DFT results

[BEEF-vdW] BaNiRuGe₂ (space group I4̄m2, tetragonal): electronic DOS in a window of about ±0.2 eV centered on the Fermi energy = 0.335 states/eV per atom
[hybrid DFT (HSE06)] chromium aluminum carbide (Cr₂AlC) (space group R3̄m, rhombohedral), (112̄0)-oriented surface, 5.6 Å thick layer: electronic DOS in a window of about ±0.2 eV centered on the Fermi energy = 0.246 states/eV per atom, spin polarization near the Fermi level = 19.49 %, maximum atom-resolved spin moment = 2.911 μB
[DFT (PBEsol)] Ca₆AuSb₂, (101̄0) surface slab, roughly 14 angstroms thick, using the ordered phase's crystallographic axes, outermost calcium atoms replaced by lanthanum: E_vac − E_F = 2.73 eV
[DFT (r2SCAN)] BeGeSb₂ (space group I4̄2d, tetragonal), (110)-oriented surface, 6.2 Å thick layer: specific surface energy = 0.81 J/m²
[DFT (r2SCAN)] BaRhPtIn₂ (space group P4/nmm, tetragonal), (100)-oriented surface, 9.3 Å thick layer: nearest-neighbor distance averaged over all atoms = 2.750 Å, height difference between the highest and lowest nuclei in the film = 7.544 Å, shortest interatomic distance = 2.599 Å
[TASK] Zr₂WGe₂ (space group P4/mbm, tetragonal), (100)-oriented surface, 13.6 Å thick layer: E_vac − E_F = 3.64 eV
[PET-OMat-S (machine-learned potential)] Ta2NbMo3Co15Pt3 (space group P1): V/N = 12.5 Å^3/atom
[r²SCAN+D3(BJ)] Hf₃O (space group P6₃22, hexagonal), (112̄0)-oriented surface, 11.0 Å thick layer: electronic DOS in a window of about ±0.2 eV centered on the Fermi energy = 0.650 states/eV per atom
[DFT (r2SCAN)] Tl₂PtCl₅Br (space group I4mm, tetragonal) (remark: doubtful): hole conductivity effective mass (directional harmonic mean) = 1.427 m_0
[DFT (r2SCAN)] MnZn₂N₃ (space group Cmc2₁, orthorhombic) (remark: not the ground state): unit-cell edge length a = 9.453 Å, lattice parameter b = 5.491 Å, c-axis lattice parameter = 5.175 Å, volumetric mass density = 5.631 g/cm^3, nearest-neighbor distance averaged over all atoms = 1.844 Å, shortest interatomic distance = 1.742 Å
[DFT-LDA] Ir₃Co (space group I4/mmm, tetragonal), (100)-oriented surface, 3.7 Å thick layer (remark: doubtful: it includes the strain energy of another functional's geometry): specific surface energy = 3.72 J/m²
[DFT (r2SCAN)] YPdTl (space group P31m, trigonal), neutral Pd-on-Tl antisite (PdTl), supercell of 27 atoms: average nearest-neighbor outward relaxation at the defect site = 0.012 Å, largest displacement of a host atom = 0.134 Å